Calculated properties

* polar-face SiO2/4H-SiC structure with one Si atom near the interface replaced by B, 1.5 Å into the amorphous SiO2 from interface 2, the C face, (000-1), of 4H-SiC against SiO2, at a site bonded to 1 C + 3 O: TASK (remark: one site in one model; shallow levels aren't counted) stable charge with the Fermi level at the VBM of 4H-SiC 0.00 e, stable charge with the Fermi level at the CBM of 4H-SiC -1 e